DFT results

compound; symmetry; case; theory; remark; result
CH₃CC_ads on copper (111); -; -; rev-vdW-DF2; -; "net charge of the adsorbed species by Bader analysis -0.42 e; work function change upon adsorption at one adsorbate per 0.9 nm² -0.81 eV; largest harmonic frequency of the adsorbed species 2996 cm^-1"
O diffusion in the Mo bulk; -; -; PBEsol; "the same calculation in r2SCAN missed its lab check; the saddle lies below the minimum in this method, so it's no true barrier"; total activation energy for diffusion -0.07 eV
InGaZnO₄ in the amorphous phase; -; "O atom (bonded to 1 In, 1 Ga and 2 Zn; 3.07 Å from the defect) at interstitial H (charge +1; as a hydroxyl; nearest metals Ga at 2.4 Å, Zn at 2.4 Å, Zn at 2.5 Å, Zn at 2.8 Å and Ga at 2.9 Å)"; r2SCAN; "such values missed their lab check; a learned potential made the glass; the sign means little, as η is near 1"; "¹⁷O QCC (C_Q) -3.18 MHz; η (EFG) 0.95"
HfZrO₄; Pc; C-on-O substitution neighboring a F-on-O substitution, polar orthorhombic phase, Hf and Zr in alternate (001) planes, charge +1, on the O site with 2 Zr at 2.04 to 2.16 Å and 1 Hf at 2.13 Å and the O site with 2 Hf at 2.04 to 2.13 Å and 1 Zr at 2.17 Å; r2SCAN; -; "net Bader charge of one oxygen atom located 3.1 Å from the centre of the defect -1.33 e; net Bader charge of one oxygen atom located 3.2 Å from the centre of the defect -1.33 e; net Bader charge of one oxygen atom located 3.3 Å from the centre of the defect -1.32 e; net Bader charge of one hafnium atom located 3.5 Å from the centre of the defect 2.57 e; net Bader charge of one hafnium atom located 3.7 Å from the centre of the defect 2.65 e; average partial charge from Bader analysis of 2 oxygen atoms 3.8 Å away from the defect center -1.33 e"
diffusion of the Co vacancy along the coincidence interface of Si-terminated CoSi2(111) with N-terminated wurtzite AlN(000-1); -; 9:13 coincidence cell, rotation angle 13.9°, AlN strained by 0.7% and 0.7%; RPBE; "the same calculation in r2SCAN missed its lab check; an idealized interface"; segregation energy of the defect from the CoSi₂ lattice interior (negative = trapped at the boundary) -1.18 eV
Σ27 (115)[1-10] symmetric tilt grain boundary in rock-salt TiN; -; -; PBEsol; not checked against measurements; excess energy of the grain boundary per unit area 2.642 J/m2
otherwise H-covered Ge0.875Sn0.125(001)-2×1, strained to the lattice of Ge (−1.9%); -; reaction Cl* + H* → HCl(g) (recombinative desorption) at the two atoms of one dimer (Ge-Cl and Ge-H), 2.56 nm² cell; HSE06-D3(BJ)//r2SCAN+rVV10; "not checked against measurements; one random arrangement of the alloy"; "reaction energy ΔE_r to the isolated products 1.94 eV; ΔE(ads. products), pre-desorption reaction energy 1.70 eV; desorption energy of the gaseous product 0.25 eV"
clean Ru(0001) surface; -; "triethylaluminium adsorbed on a full inhibitor layer of (dimethylamino)trimethylsilane (bound by SiMe3(NMe2) → SiC5H14N* + ½ H2; 1.9 per nm²), less one molecule per cell,, cell footprint 1.57 nm², gas pressure set to 10 Pa"; transition-state theory on optB88-vdW//r2SCAN+rVV10; "not checked against measurements; with estimated vibrations"; log10 θ_eq of the intact molecule at 250 °C, neglecting reactions 0.0